DFT results

A Cl atom (in Cl3Ti; bonded to Ti, and to Ru of the surface; one of 3 alike) of reacted TiCl4 (split into Cl3Ti (on Al and Ru) and Cl (on Al and Ru)) on clean RuAl(110) slab (coverage 1.00 per nm²) was studied in RPBE ΔSCF on r2SCAN+rVV10 geometries (remark: its lab check passed, but had no case like this; other products may be lower), where its binding energy of the Cl 2p3/2 photoemission line (zero at the Fermi level, calibrated using one measured line) equals 198.74 eV.
A surface O atom (bonded to 3 Ta; 2.8 Å below the surface's top heavy atom) of amorphous Ta<sub>2</sub>O<sub>5</sub> bearing 4.7 OH groups per square nanometer was studied in r2SCAN+rVV10 (remark: one small patch, and a learned potential made the glass; the surface is metastable, as it has a lower form), where its min. O-Ta bond distance equals 2.05 Å and its length of the longest oxygen–tantalum bond equals 2.17 Å.
The reaction O-H* + Hf(OiPr)4 → O-Hf(OiPr)3* + iPrOH (first ligand exchange) on hydroxylated α-cristobalite SiO<sub>2</sub>(101) with 4.9 single silanols per nm² (1.63 nm² cell) was studied in HSE06-D3(BJ)//r2SCAN+rVV10 (remark: not checked against measurements), where its E<sub>ads</sub> before reaction (negative = bound) equals -1.64 eV, its ΔE<sub>rxn</sub> from the separated reactants to the separated products equals -1.43 eV, its pre-desorption reaction energy, from separated reactants to adsorbed products equals -2.21 eV and its desorption energy E<sub>des</sub> (gaseous product) equals 0.77 eV.
Within r2SCAN+rVV10+SOC, substitutional Cl on the S site in a freestanding puckered SnS monolayer (remark: such values missed their lab check) is found to have a (+/-) defect level above the top of the valence band of 1.56 eV, a (+/-) defect level below the bottom of the conduction band of 0.23 eV and a vacuum-aligned ε(+1/-1) of -3.40 eV.
Within r²SCAN, antisite silicon on the carbon sublattice adjacent to silicon-site magnesium in 4H-SiC (4H polytype, charge 0, C3v symmetry, local vibrational mode: the highest of 2, mostly of atoms other than the defect's Mg, 2-fold degenerate, in a phonon gap) (remark: its lab check passed, but had no case like this) is found to have a vibrational frequency in the harmonic approximation of 691 1/cm and a harmonic frequency from the reduced set of displacements used to compare functionals of 695 1/cm.
the gas-phase reaction Ru(tmm)(CO)2 + SiH3NHSiH3 → RuH(N(SiH3)2)(tmm)(CO)2 (second reactant: a molecular model of an imide bridge; surface modeled: silicon nitride; tmm: trimethylenemethane) was studied in PBE0-D3(BJ)//ωB97X-D3(BJ) (remark: not checked against measurements; the pair has a much lower bound form, so the molecule may stay on the site instead; a species has a lower, rearranged form; a species is a high-lying triplet, not what would really form), where its enthalpy of reaction at 298 K equals 152.0 kJ mol⁻¹.
Within optB88-vdW//rev-vdW-DF2, CCC* → C2* + C* on Ni/Si-terminated NiSi(111) (remark: the same calculation in rev-vdW-DF2 missed its lab check; a much lower path may exist) is found to have an activation barrier relative to the adsorbed reactant of 2.07 eV.
Pca2₁ Hf<sub>0.5</sub>Zr<sub>0.5</sub>O<sub>2</sub> with 6.25% Ga on cation sites, compensated by vacancies on 1.56% of O sites ((111) film at +1% biaxial strain, one quasi-random Hf15Zr15Ga2O63 cell) was studied in HSE06 on r2SCAN+rVV10 geometries (remark: not checked against measurements), where its calculated band gap (counting any defect levels) equals 5.09 eV.
Within ωB97X-D3(BJ), the gas-phase formation of Ir(C<sub>2</sub>H<sub>5</sub>)F<sub>5</sub> and Al(C<sub>2</sub>H<sub>5</sub>)<sub>2</sub>F from IrF<sub>6</sub> and Al(C<sub>2</sub>H<sub>5</sub>)<sub>3</sub> via ligand exchange is found to have a transition-state entropy at 298 K and 1 bar (relative to the separated reactants, quartet path, step 1 of 2) of -155.3 J/(mol K) and a zero-point contribution to the transition-state enthalpy (relative to the separated reactants, quartet path, step 1 of 2) of -0.4 kJ/mol.
H atom transfer from adsorbed SiH<sub>3</sub>N(CH<sub>3</sub>)<sub>2</sub> to the Si-terminated (112) surface of tetragonal WSi<sub>2</sub>, leaving SiH<sub>2</sub>N(CH<sub>3</sub>)<sub>2</sub>* was studied in rev-vdW-DF2 (remark: this method missed its lab check; the saddle has no imaginary mode on a rigid slab), where its activation barrier relative to the adsorbed reactant equals 0.35 eV and its transition-state energy relative to the gas-phase reactant equals -0.96 eV.
an O vacancy near the interface of Al2O3 on 4H-SiC(0001) (5.4 Å into the amorphous Al2O3 from interface 1, the Si face, (0001), of 4H-SiC against Al2O3, at a site bonded to 3 Al) was studied in TASK (remark: one site in one model; one charge is only metastable; includes a wider rearrangement of the stack; a lower structure may be missing; the same calculation in HSE06 missed its lab check), where its +2/0 trap level above the valence band edge of 4H-SiC equals -0.05 eV.
the reaction CH3CH(CH3)OH* → CH3C(CH3)OH* + H* on Ni(111) was studied in r2SCAN+rVV10//rev-vdW-DF2 (remark: the same calculation in rev-vdW-DF2 missed its lab check), where its activation barrier relative to the adsorbed reactant equals 1.09 eV and its transition-state energy relative to the gas-phase reactant equals 0.18 eV.
Within r²SCAN, an O atom (bonded to 2 In, 1 Ga and 1 Zn; 2.83 Å from the defect) at an O vacancy (charge 0; the missing O was bonded to 2 In and 2 Ga; nearest metals Ga at 1.5 Å, Ga at 1.7 Å, In at 2.3 Å, In at 2.4 Å and Ga at 3.4 Å) in amorphous In-Ga-Zn-O (In:Ga:Zn = 4:1:1) (remark: not checked against measurements; a learned potential made the glass; the structure isn't a minimum in HSE06; with the core hole its sign may differ) is found to have an initial-state contribution to the O 1s binding energy shift from the average over O atoms in the defect-free film of 0.16 eV and a change in the atom's initial-state O 1s binding energy on introducing the defect of -0.01 eV.
The etch step (*Si)2(*SiH)Ge(OH) + H2O(g) → (*Si)(*SiH)Ge(OH)2 + *SiH (H2O breaking the Ge-Si back bond) on (2×1)-reconstructed Si<sub>0.5</sub>Ge<sub>0.5</sub>(100) surface with each dimer atom terminated by one hydrogen atom (at the Ge that starts bonded to O at 1.81, Si at 2.40, Si at 2.42 and Si at 2.46 Å, whose 2.42 Å bond breaks, 1.22 nm² cell) was studied in transition-state theory on HSE06-D3(BJ)//r2SCAN+rVV10 with a ωB97M-V cluster correction (remark: r2SCAN+rVV10 missed its lab check on barriers; one random arrangement of the alloy), where its log10 of the reaction rate per free site in s⁻¹ from the gas phase at 1 Torr and 25 °C equals -21.6, its log10 of the reaction rate per free site in s⁻¹ from the gas phase at 1 Torr and 250 °C equals -11.6, its log10 of the reaction rate per free site in s⁻¹ from the gas phase at 1 Torr and 600 °C equals -6.2, its log10(k/s⁻¹) for barrier crossing from the adsorbed state at 25 °C equals -19.2, its log10(k/s⁻¹) for barrier crossing from the adsorbed state at 250 °C equals -6.2 and its log10(k/s⁻¹) for barrier crossing from the adsorbed state at 600 °C equals 0.7.
the reaction Rh(Cp)* + H* → Rh* + CpH* on Rh(211) was studied in optB88-vdW//rev-vdW-DF2 (remark: this method puts whole depositions too far uphill), where its reaction energy relative to isolated adsorbed species, without coadsorbate interactions equals 0.34 eV.
An In atom (bonded to 5 O; 3.95 Å from the defect) at interstitial H (charge -1; as H on metal; nearest metals In at 1.8 Å, Ga at 2.3 Å, Ga at 2.9 Å, In at 3.0 Å and Ga at 3.2 Å) in non-crystalline In-Ga oxide of metal composition In:Ga = 1:1 was studied in r²SCAN (remark: such values missed their lab check, which had only other elements; a learned potential made the glass; usually not the lowest form at this charge), where its ¹¹⁵In C_Q equals 183 MHz and its EFG asymmetry parameter η equals 0.81.
Within scalar-relativistic PBE0, a single gas-phase pair of neutral Mn and Rb atoms (lowest electronic state found, head-on collision, by centre-of-mass energy) (remark: not checked against measurements) is found to have a distance of closest approach at 1 eV of 2.545 Å, a distance of closest approach at 3 eV of 2.043 Å, a distance of closest approach at 10 eV of 1.628 Å, a distance of closest approach at 30 eV of 1.328 Å, a distance of closest approach at 100 eV of 1.038 Å and a distance of closest approach at 300 eV of 0.805 Å.
Within r2SCAN+rVV10, an O vacancy near the interface of an amorphous HfO<sub>2</sub> layer on a WSe<sub>2</sub> monolayer (4.2 Å into the amorphous HfO2 from interface 2, at a site bonded to 3 Hf) (remark: one site in one model; one charge is only metastable; a nearby site is lower; a lower state of another sort isn't counted; a lower structure may be missing; the same calculation in HSE06 missed its lab check) is found to have an energy separation from the monolayer WSe<sub>2</sub> VBM up to the (+2/+1) transition level of 1.71 eV.
Ir(111) slab with a CH<sub>2</sub>CHCH<sub>2</sub> adsorbate layer (1.03 nm² cell) was studied in rev-vdW-DF2 (remark: lies above a mixture of thinner and denser layers in rev-vdW-DF2), where its average formation energy per adsorbate with respect to CH<sub>4</sub> and H<sub>2</sub> gases, 5.8 adsorbates/nm² equals 2.71 eV.
Within r²SCAN, wz-AlN with a cation-site B concentration of 8.33% ((0001) film at +1% biaxial strain, one quasi-random Al44B4N48 cell, lowest unconstrained path found for polarization reversal in 48 formula units) (remark: not checked against measurements) is found to have an energy barrier to polarisation reversal, ΔE<sub>b</sub> of 78.3 meV per formula unit.
One H2 molecule in a-C:H (36 at.% H, C<sub>96</sub>H<sub>54</sub>) (at one cell's lowest site, centred 2.39 Å from the nearest atom of the undisturbed glass, closest contact H to H 2.29 Å) was studied in r2SCAN+rVV10 (remark: not checked against measurements; the glass is a bond-switching model), where its E(host + dissolved gas) − E(host) − E(free gas) equals -0.05 eV and its zero-point energy correction to the solution energy equals 0.08 eV.
a single gas-phase pair of neutral Sc and Pt atoms (lowest electronic state found, spin-unrestricted) was studied in scalar-relativistic PBE0 (remark: unlike r2SCAN's), where its number of excess majority-spin electrons at a distance of 0.45 Å equals 3.
An O atom (bonded to 2 In and 1 Ga at 1.83 to 2.07 Å) in non-crystalline In-Ga oxide of metal composition In:Ga = 3:1 (defect-free, quenched sample 4) was studied in HSE06 on r2SCAN geometries (remark: such values missed their lab check; a learned potential made the glass), where its nuclear quadrupole coupling constant C_Q of ¹⁷O equals 5.80 MHz.
H on O's site in beta-Ga2O3 (space group C2/m) (threefold (two tetrahedral Ga neighbors) O site, charge +1, no free-carrier scattering, 1e20 defects/cm³, averaged over directions) was studied in HSE06 (partly with r2SCAN force constants) + T-matrix and Boltzmann transport (remark: the same calculation in r2SCAN missed its lab check on dopants that give free carriers; the defect's scattering is probably a little low), where its lattice thermal conductivity at 300 K with a boundary scattering length of 20 nm equals 5.21 W/(m K), its lattice thermal conductivity at 300 K with a boundary scattering length of 100 nm equals 8.21 W/(m K) and its lattice thermal conductivity at 300 K with a boundary scattering length of 1000 nm equals 12.3 W/(m K).